Calculated properties

When an O atom (bonded to O, and to N of the surface) of intact adsorbed O2 on bare β-Si3N4(0001) (coverage 0.67 per nm²) is calculated with r2SCAN ΔSCF on r2SCAN+rVV10 geometries (remark: not checked against measurements; the surface is metastable, as it has a lower form; at best metastable, as a reacted form is lower; less sure, as electrons probably drifted into a level that the hole pulls down), the O 1s chemical shift referenced to the oxygen atom bonded to 2 H in the free H₂O molecule is -0.37 eV and the final-state term of ΔBE(O 1s) vs. gas-phase H₂O (reference O bonded to 2 H) is -4.28 eV.

When Mg on the Si site complexed with F on the O site in α-quartz SiO₂ (charge -1, atom: O with 1 Si at 1.56 Å and 1 Mg at 1.86 Å, 1.9 Å from the defect) is calculated with HSE06 ΔSCF on r2SCAN geometries (remark: such values missed their lab check), the O 1s core-level binding energy shift from the defect-free crystal is -3.32 eV.

We ran r2SCAN ΔSCF on an O atom (neighbours Zn at 1.89 Å (which has 4 O), Zn at 1.90 Å (4 O), Zn at 1.93 Å (4 O)) in a-InZnO (In:Zn = 1:3) (defect-free, quenched sample 3) (remark: not checked against measurements; a learned potential made the glass) and found that its O 1s core-level shift (CLS) from the mean O binding energy in the pristine film is -0.39 eV.

When an O atom (in C2F3O2; bonded to C; accepting an H bond from O) of the adsorbed product of the step OH* + CF3COOH → O2CCF3* + H2O on hydroxylated (001) face of anatase-phase TiO₂ bearing 4.7 terminal OH groups per square nanometer (coverage 0.78 per nm²) is calculated with PBEsol ΔSCF on r2SCAN+rVV10 geometries (remark: not checked against measurements; the real surface's full reconstruction is left out; the product may have lower forms), the O 1s CLS vs. C-bonded O in gas-phase CF₃COOH is -1.87 eV.

When an O atom (neighbours Ga at 1.89 Å (which has 4 O), Ga at 1.90 Å (5 O), In at 2.18 Å (6 O)) in non-crystalline In–Ga–Zn oxide with [In]:[Ga]:[Zn] = 1:4:1 (defect-free, quenched sample 1) is calculated with LAK ΔSCF on r2SCAN geometries (remark: not checked against measurements; a learned potential made the glass), the O 1s core-level shift (CLS) from the mean O binding energy in the pristine film is 0.06 eV.

We ran HSE06 ΔSCF on r2SCAN geometries on Se on O's site in wurtzite ZnO (space group P63mc) (charge 0, atom: O with 4 Zn at 1.98 to 1.99 Å, 5.2 Å from the defect) (remark: such values missed their lab check) and found that its O 1s core-level binding energy shift from the defect-free crystal is 0.04 eV.

When an O atom (neighbours In at 2.16 Å (which has 5 O), In at 2.16 Å (6 O), In at 2.19 Å (5 O), In at 2.29 Å (5 O)) in non-crystalline In–Ga–Zn oxide with [In]:[Ga]:[Zn] = 10:1:1 (defect-free, quenched sample 3) is calculated with LAK ΔSCF on r2SCAN geometries (remark: not checked against measurements; a learned potential made the glass), the O 1s core-level shift (CLS) from the mean O binding energy in the pristine film is -0.04 eV.

When an O atom (neighbours Ga at 1.93 Å (which has 4 O), Zn at 2.02 Å (3 O), Zn at 2.13 Å (4 O), In at 2.14 Å (5 O); 2.79 Å from the defect) at an O vacancy holding one H (charge +1; as H on metal; the missing O was bonded to 1 In, 1 Ga and 2 Zn; nearest metals Ga at 1.8 Å, Zn at 2.0 Å, Zn at 2.4 Å, In at 2.6 Å and Zn at 3.5 Å) in non-crystalline In–Ga–Zn oxide with [In]:[Ga]:[Zn] = 2:1:3 is calculated with LAK ΔSCF on r2SCAN geometries (remark: not checked against measurements; a learned potential made the glass; without the cell's charged background, about 0.2 eV higher per unit of positive charge), the O 1s core-level shift (CLS) from the mean O binding energy in the pristine film is 0.75 eV.

When an O atom (neighbours Ga at 1.80 Å (which has 4 O), Zn at 2.04 Å (5 O), In at 2.07 Å (6 O); 2.8 Å from the defect) at interstitial H (charge -1; as H on metal; nearest metals Zn at 1.7 Å, In at 1.8 Å, In at 2.4 Å, In at 3.1 Å and Zn at 3.6 Å) in non-crystalline In–Ga–Zn oxide with [In]:[Ga]:[Zn] = 2:1:2 is calculated with LAK ΔSCF on r2SCAN geometries (remark: not checked against measurements; a learned potential made the glass; usually not the lowest form at this charge; without the cell's charged background, about 0.2 eV higher per unit of positive charge), the O 1s core-level shift (CLS) from the mean O binding energy in the pristine film is -0.86 eV.

We ran HSE06 ΔSCF on r2SCAN geometries on an O atom (neighbours Zn at 1.96 Å (which has 4 O), In at 2.05 Å (5 O), Zn at 2.09 Å (5 O), Zn at 2.27 Å (4 O); 2.55 Å from the defect) at interstitial H (charge -1; as H on metal; nearest metals Zn at 1.6 Å, Zn at 1.7 Å, Ga at 2.3 Å, Zn at 2.8 Å and In at 3.1 Å) in amorphous In-Ga-Zn oxide (In:Ga:Zn = 1:3:6) (remark: not checked against measurements; a learned potential made the glass; usually not the lowest form at this charge; without the cell's charged background, about 0.2 eV higher per unit of positive charge) and found that its O 1s core-level shift (CLS) from the mean O binding energy in the pristine film is -0.31 eV.

When an O atom (of a hydroxyl; neighbours In at 2.20 Å (which has 4 O), In at 2.25 Å (5 O), In at 2.34 Å (6 O); H at 0.972 Å; 0.97 Å from the defect) at interstitial H (charge +1; as a hydroxyl; nearest metals In at 2.5 Å, In at 2.6 Å, In at 2.7 Å, Zn at 2.9 Å and Ga at 3.2 Å) in low-density a-InGaZnO₄ model with ρ = 4.75 g·cm⁻³ is calculated with r2SCAN ΔSCF (remark: a learned potential made the glass; without the cell's charged background, about 0.2 eV higher per unit of positive charge), the O 1s core-level shift (CLS) from the mean O binding energy in the pristine film is 2.17 eV.

When an O atom (neighbours Ga at 1.81 Å (which has 4 O), Ga at 1.83 Å (4 O), In at 2.41 Å (5 O); 3.91 Å from the defect) at an O vacancy holding two H (charge 0; as two H on metals; the missing O was bonded to 2 In, 1 Ga and 1 Zn; nearest metals In at 1.8 Å, Ga at 2.1 Å, Zn at 2.4 Å, In at 2.4 Å and In at 3.4 Å) in amorphous In-Ga-Zn oxide (In:Ga:Zn = 2:3:1) is calculated with r2SCAN ΔSCF (remark: not checked against measurements; a learned potential made the glass), the O 1s core-level shift (CLS) from the mean O binding energy in the pristine film is 0.05 eV.

When an O atom (bonded to 2 Si at 1.62 to 1.64 Å with an angle of 142°; 3.5 Å into the amorphous SiO2 from the electrode's outer plane) in a stack of amorphous SiO2 between TiN(001) electrodes with 1.7 more O per nm² is calculated with r2SCAN ΔSCF (remark: atoms' shifts narrowly missed their lab check; one small model of the interface; the shift's zero is unsure by a few tenths of an eV), the O 1s CLS vs. mean BE in a-SiO₂ at 3–5.5 Å from the metal is 0.10 eV.

We ran HSE06 ΔSCF on r2SCAN geometries on Ga on the In site complexed with F on the O site in bixbyite In₂O₃ (space group Ia3̄) (charge +1, on the In site with 6 O at 2.13 to 2.23 Å, atom: O with 1 Ga at 2.00 Å and 3 In at 2.22 to 2.30 Å, 2.0 Å from the defect) (remark: such values missed their lab check) and found that its O 1s core-level binding energy shift from the defect-free crystal is 0.57 eV.

We ran r2SCAN ΔSCF on HSE06 geometries on an O atom (bonded to 1 Ga at 1.83 Å and 3 Zn at 2.02 to 2.27 Å; 6.9 Å into the amorphous InGaZnO4 from the interface) in a stack of all-amorphous SiO₂-on-InGaZnO₄ stack (remark: atoms' shifts narrowly missed their lab check; one small model of the interface) and found that its O 1s binding energy shift relative to the average inside the amorphous InGaZnO₄ is 0.15 eV.

We ran r2SCAN ΔSCF on r2SCAN+rVV10 geometries on an O atom (bonded to O, and to Ti of the surface; one of 2 alike) of intact adsorbed O2 on O-terminated TiN(111) (1 ML of O on the sites of the next N layer, with H on one third of the O atoms) (coverage 1.08 per nm²) (remark: not checked against measurements; an idealized termination; at best metastable, as a reacted form is lower; a bond of the surface opens) and found that its O 1s BE shift from O with 2 bonded H neighbors in H₂O vapor (WF of the adsorbate-free surface added) is -4.98 eV, its O 1s binding-energy shift excluding final-state relaxation, with the pre-adsorption surface work function added (reference: O bonded to 2 H in gas-phase H₂O) is 0.21 eV and its O 1s binding-energy shift due to final-state effects, relative to oxygen bonded to 2 hydrogen atoms in gaseous H₂O, after adding the work function of the surface without adsorbates is -5.19 eV.

We ran PBEsol ΔSCF on HSE06 geometries on an O atom (bonded to 1 Si at 1.60 Å and 2 Hf at 2.09 to 2.23 Å; 0.1 Å into the amorphous HfO2 from the SiO2/HfO2 interface nearest the channel's lower face) in a stack of HfO₂ on SiO₂/Si(001) (remark: atoms' shifts narrowly missed their lab check; one small model of the interface; includes this model's interface dipole) and found that its O 1s CLS (ref. mean BE inside a-SiO₂ on the upper channel surface) is -0.51 eV, its initial-state component of the O 1s binding-energy shift, referenced to the average peak position inside the a-SiO₂ on the channel's top surface is 0.00 eV and its total minus initial-state O 1s core-level shift, both relative to the mean line inside the amorphous SiO₂ on the channel's upper face is -0.51 eV.

We ran HSE06 ΔSCF on r2SCAN geometries on Ga on the Al site complexed with F on the O site in sapphire (Al₂O₃) (charge +1, atom: O with 3 Al at 1.88 to 1.98 Å and 1 Ga at 1.89 Å, 1.9 Å from the defect) (remark: such values missed their lab check) and found that its O 1s core-level binding energy shift from the defect-free crystal is 0.67 eV.

We ran r2SCAN ΔSCF on HSE06 geometries on an O atom (bonded to 3 Al at 1.77 to 1.87 Å; 4.3 Å from the defect's centre; 4.6 Å into the amorphous Al2O3 from the interface) at an O vacancy (charge 0; 0.4 Å into the amorphous Al2O3 from the interface) in a stack of all-amorphous Al₂O₃-on-InGaZnO₄ stack (remark: atoms' shifts narrowly missed their lab check; one small model of the interface; includes a wider rearrangement of the stack; the band offset between the layers probably has the wrong sign) and found that its O 1s BE shift (reference: mean peak position inside the amorphous InGaZnO₄, defect absent) is -0.22 eV.

When an O atom (bonded to 1 H at 1.01 Å, 1 Zn at 2.05 Å and 2 In at 2.19 to 2.34 Å; bonded to the added H; 4.0 Å into the amorphous In3GaZn2O8 from the interface) at an O vacancy with added 2 H (charge +4; 5.7 Å into the amorphous In3GaZn2O8 from the interface) in a stack of all-amorphous Al₂O₃-on-In₃GaZn₂O₈ stack is calculated with r2SCAN ΔSCF on HSE06 geometries (remark: atoms' shifts narrowly missed their lab check; one small model of the interface; includes a wider rearrangement of the stack; the passivant doesn't stay bonded at the defect; the defect has rebonded away from its first site), the O 1s BE shift (reference: mean peak position inside the amorphous In₃GaZn₂O₈, defect absent) is 2.29 eV.

We ran PBEsol ΔSCF on r2SCAN geometries on an O atom (bonded to 2 Ti at 1.93 to 2.14 Å and 2 Hf at 2.13 to 2.46 Å; 4.6 Å from the defect's centre; 1.9 Å into the monoclinic HfO2(010) from the electrode's outer plane) at an O vacancy (2.1 Å into the monoclinic HfO2(010) from the electrode's outer plane) in a stack of TiN(001)/m-HfO₂(010)/TiN(001) stack with 7.5 extra O atoms per nm² (remark: atoms' shifts narrowly missed their lab check; one small model of the interface; includes a wider rearrangement of the stack; the shift's zero is unsure by a few tenths of an eV) and found that its O 1s binding energy minus its mean over atoms 3 to 5.5 Å from the metal in monoclinic HfO₂(010) without the defect is -0.26 eV, its O 1s binding-energy shift excluding final-state screening, referenced to the average 3 to 5.5 Å from the metal in monoclinic HfO₂(010) without the defect is 0.38 eV and its O 1s core-level shift due to final-state effects, taking as reference the mean line 3 to 5.5 Å from the metal in the defect-free monoclinic HfO₂(010) film is -0.64 eV.

We ran HSE06 ΔSCF on r2SCAN geometries on an O atom (of a hydroxyl; neighbours Zn at 2.14 Å (which has 5 O), In at 2.17 Å (6 O), In at 2.22 Å (6 O); H at 0.980 Å; 0.98 Å from the defect) at interstitial H (charge +1; as a hydroxyl; nearest metals In at 2.6 Å, In at 2.6 Å, Zn at 2.7 Å, Zn at 2.8 Å and Zn at 3.0 Å) in a-InZnO (In:Zn = 2:1) (remark: a learned potential made the glass; includes a lasting rearrangement of the glass; without the cell's charged background, about 0.2 eV higher per unit of positive charge) and found that its O 1s core-level shift (CLS) from the mean O binding energy in the pristine film is 1.89 eV.

We ran HSE06 ΔSCF on r2SCAN geometries on an O vacancy complexed with Zn on the Sn site in rutile SnO₂ (charge 0, atom: O with 2 Sn at 2.00 to 2.02 Å and 1 Zn at 2.10 Å, 2.1 Å from the defect) (remark: such values missed their lab check) and found that its O 1s core-level binding energy shift from the defect-free crystal is -0.91 eV.

When an O atom (neighbours Zn at 1.90 Å (which has 4 O), Zn at 1.99 Å (4 O), In at 2.16 Å (6 O); 3.13 Å from the defect) at interstitial H (charge -1; as H on metal; nearest metals Zn at 1.7 Å, In at 1.9 Å, Zn at 2.5 Å, In at 2.9 Å and Zn at 3.2 Å) in amorphous In-Ga-Zn oxide (In:Ga:Zn = 1:1:4) is calculated with r2SCAN ΔSCF (remark: not checked against measurements; a learned potential made the glass; usually not the lowest form at this charge; without the cell's charged background, about 0.2 eV higher per unit of positive charge), the O 1s core-level shift (CLS) from the mean O binding energy in the pristine film is -0.99 eV.

We ran PBEsol ΔSCF on r2SCAN geometries on interstitial H next to interstitial H in hexagonal La2O3 (space group P-3m1) (charge +2, on the O site with 4 La at 2.37 to 2.45 Å, atom: O with 1 H at 0.99 Å, 6 La at 2.64 to 3.05 Å and 1 O at 2.68 Å, 1.0 Å from the defect) (remark: such values missed their lab check) and found that its O 1s XPS chemical shift vs. the equivalent site in the defect-free crystal is 2.36 eV and its ΔEB(O 1s) relative to the perfect-crystal O site average is 2.11 eV.

We ran PBEsol ΔSCF on HSE06 geometries on an O atom (bonded to 3 Al at 1.74 to 1.84 Å; 2.8 Å from the defect's centre; 5.1 Å into the amorphous Al2O3 from the interface at the Ga face (0001) of Al0.25Ga0.75N) at an O vacancy (charge 0; 3.2 Å into the amorphous Al2O3 from the interface at the N face (000-1) of Al0.25Ga0.75N) in a stack of Al₂O₃ film on the Al₀.₂₅Ga₀.₇₅N(0001) substrate (remark: atoms' shifts narrowly missed their lab check; one small model of the interface; the glass has partly ordered) and found that its O 1s core-level shift relative to the same atom in the defect-free structure is -0.04 eV, its initial-state term of ΔEB(O 1s) relative to the same atom in the defect-free model is 0.25 eV and its final-state component of the O 1s CLS vs. the same atom in the defect-free cell is -0.29 eV.

We ran r2SCAN ΔSCF on r2SCAN+rVV10 geometries on an O atom (bonded to Mo, and to Ti of the surface) of intact adsorbed MoO2Cl2 on bare C54-TiSi2(001) (coverage 0.64 per nm²) (remark: not checked against measurements; the thin slab distorts; the surface is metastable, as it has a lower form; partly dissociated, with a bond stretched by over 18%; at best metastable, as a reacted form is lower) and found that its chemical shift of the oxygen 1s binding energy relative to oxygen bonded to molybdenum in MoO₂Cl₂ vapour, corrected by adding the work function of the adsorbate-free surface is -4.83 eV, its initial-state O 1s chemical shift referenced to Mo-bonded O in the free MoO₂Cl₂ molecule, after adding the surface's pre-adsorption work function is -1.90 eV and its screening term in ΔEB(O 1s) relative to Mo-bound O in MoO₂Cl₂(g), with the adsorbate-free work function φ added to the Fermi-referenced EB is -2.93 eV.

We ran LAK ΔSCF on r2SCAN geometries on an O atom (of a hydroxyl; neighbours In at 2.07 Å (which has 5 O), In at 2.26 Å (7 O); H at 0.983 Å; 0.98 Å from the defect) at interstitial H (charge -1; as a hydroxyl; nearest metals In at 2.4 Å, In at 2.5 Å, In at 2.9 Å, Ga at 2.9 Å and Ga at 3.3 Å) in non-crystalline In–Ga–Zn oxide with [In]:[Ga]:[Zn] = 3:1:1 (remark: a learned potential made the glass; metals trap two of the electrons, and in HSE06 such forms are almost never as stable as charge +1; without the cell's charged background, about 0.2 eV higher per unit of positive charge) and found that its O 1s core-level shift (CLS) from the mean O binding energy in the pristine film is 0.58 eV.

When the O atom (of those within 4 Å) whose 1s level changes most at an O vacancy (charge 0) in non-crystalline In–Ga–Zn oxide with [In]:[Ga]:[Zn] = 1:3:2 is calculated with LAK ΔSCF on r2SCAN geometries (remark: not checked against measurements; a learned potential made the glass), the mean O 1s binding-energy shift of the 3 sites coordinated by 1 In and 2 Ga, referenced to the mean for O in the defect-free film is 0.39 eV and the site-averaged O 1s CLS in 1 In + 2 Ga + 1 Zn coordination (3 sites, site BE minus mean O BE in the defect-free film) is 0.49 eV.

When an O atom (in CHO2; bonded to C; accepting 3 H bonds from O) of reacted HCOOH (split into CHO2 (on Hf) and H (on O)) on hydroxylated m-HfO₂(1̄11) termination (per nm²: 2.3 terminal OH, 2.3 μ-OH, 2.3 H₂O) (coverage 0.76 per nm²) is calculated with PBEsol ΔSCF on r2SCAN+rVV10 geometries (remark: not checked against measurements; other products may be lower), the O 1s CLS vs. C-bonded O in gas-phase HCOOH is -1.98 eV.

We ran HSE06 ΔSCF on an O atom (bonded to 2 Si at 1.61 to 1.65 Å with an angle of 137°; 2.3 Å from the defect's centre; 0.3 Å into the amorphous SiO2 from the interface) at an O vacancy with added H (charge -1; 1.1 Å into the Si from the interface) in a stack of SiO2 on Si(001) (model 2) (remark: atoms' shifts narrowly missed their lab check; one small model of the interface; the passivant doesn't stay bonded at the defect) and found that its O 1s BE shift (reference: mean peak position inside the amorphous SiO₂, defect absent) is -1.28 eV.

When an O atom (bonded to 1 Si at 1.62 Å and 1 Hf at 1.97 Å with an angle of 132°; 2.4 Å from the defect's centre; 1.5 Å into the amorphous SiO2 from the interface) at interstitial H (charge -1; 2.3 Å into the amorphous SiO2 from the interface) in a stack of all-amorphous HfO₂-on-SiO₂ stack is calculated with r2SCAN ΔSCF on HSE06 geometries (remark: atoms' shifts narrowly missed their lab check; one small model of the interface; includes this model's interface dipole), the O 1s BE shift (reference: mean peak position inside the amorphous HfO₂, defect absent) is -0.12 eV.